DFT-PBEsol run on wurtzite lithium bromide (space group P63mc), (10-10)-oriented surface, 7.2 Å thick layer finished: EA = 2.2 eV
PBE+D3(BJ) run on chalcopyrite CaGeN2, (110)-oriented surface, 3.8 Å thick layer finished: EA = 2.6 eV
PBE+D3(BJ) run on WSeTe (space group P-3m1), atomically thin sheet, 1L finished: average nearest-neighbor distance ⟨dNN⟩ = 2.604 Å, vertical height h between the lowest and highest atoms = 3.513 Å, lattice parameter a = 3.390 Å
DFT-r2SCAN run on Ga4B2Sb3P3 (space group P1) (remark: doubtful: the gap is so narrow that the bands may be inverted) finished: reciprocal of the direction-averaged inverse hole effective mass = 0.185 m₀
DFT-PBEsol run on Ag2In2AsBr (space group Pmn21), neutral In vacancy (next to 2 Ag and 2 As), 24-atom cell, from the pure elements (remark: doubtful) finished: defect formation enthalpy ΔHf = 0.4 eV
DFT-PBEsol run on ordered CuTe0.5Se0.5 (space group P3m1) finished: electronic density of states near the Fermi level (within about 0.4 eV) = 0.338 states/eV per atom
DFT-PBE run on CsCl-type TiCo (remark: doubtful) finished: lattice parameter a = 2.971 Å, ρ_calc = 6.766 g/cc, average nearest-neighbor distance ⟨dNN⟩ = 2.573 Å, mean bond length at the Ti site for 8-fold coordination = 2.573 Å; vs observed: a = 2.991 Å (bcc, X-ray diffraction)
DFT-PBEsol run on In2GaAs3 (space group I-4m2), (100) surface, 8.4 Å film finished: average nearest-neighbor distance ⟨dNN⟩ = 2.539 Å, distance between the top and bottom atomic planes of the slab = 6.928 Å, shortest interatomic distance d_min = 2.435 Å
revPBE run on argutite (germanium(IV) oxide), (100)-oriented surface, 20.1 Å thick layer finished: ionization energy = 8.1 eV
DFT-r2SCAN run on Cd3Zn2S3Se2 (space group R3m), (11-20) surface, 8.1 Å film finished: EA = 4.0 eV
DFT (LDA) run on NiCuAl2 (space group P4/mmm), (110)-oriented surface, 6.2 Å thick layer finished: work function = 4.7 eV
MACE-MPA-0 (machine-learned potential) run on SiGe (space group Iba2), (100) surface, 10.2 Å film, hydrogen-capped finished: excess energy per unit surface area vs. the bulk and free H2 molecules = 0.089 J m-2
DFT-PBEsol run on GeSb2Se2Te2 (space group R-3m), (10-11)-oriented surface, 10.6 Å thick layer finished: EA = 4.5 eV
DFT-PBEsol run on Ca4Sb2Se (space group P-6m2), (11-20)-oriented surface, 9.9 Å thick layer finished: average nearest-neighbor distance ⟨dNN⟩ = 2.894 Å, distance between the top and bottom atomic planes of the slab = 8.407 Å, shortest interatomic distance d_min = 2.682 Å
DFT-PBEsol run on TiS (space group P63/mmc), (10-10) surface, 11.1 Å film finished: γ_surf = 1.3 J m-2
DFT-PBE run on In2AsSb (space group Pmn21), (100) surface, 9.1 Å film finished: average nearest-neighbor distance ⟨dNN⟩ = 2.716 Å, distance between the top and bottom atomic planes of the slab = 7.630 Å, shortest interatomic distance d_min = 2.659 Å
PBE+D3(BJ) run on InGaNAs (space group P3m1), (11-20)-oriented surface, 7.6 Å thick layer finished: EA = 4.6 eV
vdW-DF run on Ta2WCN2 (space group Amm2), (010)-oriented surface, 7.3 Å thick layer (remark: doubtful: it includes the strain energy of another functional's geometry) finished: γ_surf = 3.4 J m-2
DFT-PBEsol run on TiTaN (space group Cmmm), (100)-oriented surface, 10.5 Å thick layer (remark: doubtful: it includes the strain energy of another functional's geometry) finished: γ_surf = 2.7 J m-2
SCAN run on Mg5Ge (space group R32), substitutional indium on the magnesium site (next to 3 Ge and 9 Mg), site fraction 1/20 (remark: doubtful) finished: electronic density of states near the Fermi level (within about 0.4 eV) = 0.431 states/eV per atom
DFT-PBEsol run on PdNiSi2 (space group Pmn21), (100)-oriented surface, 8.5 Å thick layer finished: average nearest-neighbor distance ⟨dNN⟩ = 2.295 Å, distance between the top and bottom atomic planes of the slab = 6.694 Å, shortest interatomic distance d_min = 2.211 Å
PBE+D3(BJ) run on TiSnS2Se2 (space group C2/m) finished: electronic density of states near the Fermi level (within about 0.2 eV) = 0.289 states/eV per atom
rigid-ion Morse (force field) run on Mg3ZnSn2Si2O12 (space group R3) finished: second-order elastic constant C44 = 45.97 GPa, maximum phonon frequency at Γ (simulation cell) = 832.4 cm^-1, Zn2SnSiO6–Mg2SnSiO6 mixing energy (R3 endmembers as reference) = -1.433 meV/atom, Poisson's ratio from the Hill-averaged bulk and shear moduli = 0.306, longitudinal sound speed in the polycrystalline material = 7.081 km s⁻¹, aggregate shear-wave velocity VS = 3.745 km s⁻¹
DFT-PBE run on Mg2Zn, film, in (001) orientation,, approximately 10 Å in thickness, {0001}-oriented in the parent hexagonal frame, cadmium in place of the outermost magnesium finished: work function = 4.1 eV
WC run on CuAl2-type AgIn2 finished: electronic density of states near the Fermi level (within about 0.2 eV) = 0.413 states/eV per atom
DFT-PBE run on Ga2AlPAs2 (space group P3m1), (11-20)-oriented surface, 5.9 Å thick layer finished: calculated minimum direct energy gap = 0.541 eV
DFT-PBE run on MoReS2Te2 (space group Imm2), (110)-oriented surface, 5.1 Å thick layer finished: average nearest-neighbor distance ⟨dNN⟩ = 2.484 Å, distance between the top and bottom atomic planes of the slab = 3.942 Å, shortest interatomic distance d_min = 2.323 Å
DFT-PBE run on ordered ScAl0.5Ga0.5O3 (space group R3) finished: CBM effective mass = 0.61 m₀
DFT-r2SCAN run on Sn2GeTe3Se3, sheet finished: electronic density of states near the Fermi level (within about 0.4 eV) = 0.318 states/eV per atom
HSE06@PBE run on silver hydrogen difluoride (space group R-3m), (11-20)-oriented surface, 3.7 Å thick layer finished: calculated minimum direct energy gap = 4.520 eV
PBE+D3(BJ) run on W2SSe3 (space group P3m1), Te substituting for S, 1 in 4 finished: lattice parameter a = 3.267 Å, c-axis length = 12.85 Å, mean dopant–neighbour distance over the 3 closest atoms = 2.708 Å, volume change per atom = 2.997 %
SevenNet-l3i5 (machine-learned potential) run on TiMoN2 (space group P-3m1), (10-10)-oriented surface, 4.9 Å thick layer finished: γ_surf = 1.1 J m-2